First-principles data

Task: estimate the r²SCAN result for a (210)-oriented surface of dihafnium nitride (Pnnm).
Answer: specific surface energy 2.40 J/m²

Task: estimate the r²SCAN result for a (112)-oriented surface of CeCuAsH (P4/nmm).
Answer: specific surface energy 0.97 J/m²

Q: What does r2SCAN+rVV10 give for a (110)-oriented surface of Sr4SnN4 (P-1)?
A: The specific surface energy is 1.01 J/m².

Task: estimate the r2SCAN+rVV10 result for a (11-1)-oriented surface of Sc4ZrO (C2/c).
Answer: specific surface energy 1.68 J/m²

Q: What does r²SCAN give for a (10-14)-oriented surface of dolomite-type barium titanium borate?
A: The specific surface energy is 0.64 J/m².

Q: What does r²SCAN give for a (01-18)-oriented surface of ScTi2N2 (R-3m)?
A: The specific surface energy is 1.91 J/m².

Q: What does r²SCAN give for a (013)-oriented surface of ErNiIr (Imma) (nonmagnetic calculation)?
A: The specific surface energy is 1.94 J/m².

Task: estimate the r²SCAN result for a (211)-oriented surface of alpha-Zr5Si4.
Answer: specific surface energy 2.03 J/m²

Q: What does r²SCAN give for the (101) surface of Rb2MnO4 (Pnma)?
A: The specific surface energy is 0.28 J/m².

Task: estimate the r²SCAN result for a (01-12)-oriented surface of Ni2Ga3Ge (R3m) (nonmagnetic calculation).
Answer: specific surface energy 1.22 J/m²

Q: What does r²SCAN give for a (001)-oriented surface of La12Y11GaO24(O2)12 (Cm)?
A: The specific surface energy is 0.76 J/m².

Task: estimate the r²SCAN result for a (100)-oriented surface of AgPtO2 (P2/m) (remark: may be polar).
Answer: specific surface energy 0.95 J/m²

Q: What does r²SCAN give for the (110) surface of Fe2CoSn3 (Cmmm)?
A: The specific surface energy is 0.91 J/m².

Task: estimate the r²SCAN result for a (110)-oriented surface of Na3Mo2N5 (I41) (remark: perhaps lowered by a distortion).
Answer: specific surface energy 1.04 J/m²

Task: estimate the r²SCAN result for a (10-10)-oriented surface of Mn2Al5 (P63/mmc).
Answer: specific surface energy 1.60 J/m²

Q: What does r²SCAN give for a (110)-oriented surface of NiTiTeO6 (P42nm)?
A: The specific surface energy is 1.06 J/m².

Q: What does r²SCAN give for a (10-11)-oriented surface of CoIr (P-6m2)?
A: The specific surface energy is 2.59 J/m².

Task: estimate the r²SCAN result for the (11-20) surface of V3Ru4Si (R-3m).
Answer: specific surface energy 2.52 J/m²

Q: What does r²SCAN give for a (231)-oriented surface of TiRuSi (Ima2)?
A: The specific surface energy is 2.23 J/m².

Task: estimate the r2SCAN+rVV10 result for a (011)-oriented surface of Y2Cu2Zn (Immm).
Answer: specific surface energy 1.34 J/m²

Q: What does r²SCAN give for a (101)-oriented surface of weberite-type Sm3NbO7 (Cmcm)?
A: The specific surface energy is 0.96 J/m².

Q: What does r2SCAN+D4 give for a (001)-oriented surface of HfTaSe (P4/nmm)?
A: The specific surface energy is 0.19 J/m².

Q: What does r²SCAN give for a (100)-oriented surface of TiSi2O6 (C2/c)?
A: The specific surface energy is 0.76 J/m².

Q: What does r²SCAN give for a (100)-oriented surface of lanthanum dodecaboride (Fm-3m)?
A: The specific surface energy is 2.56 J/m².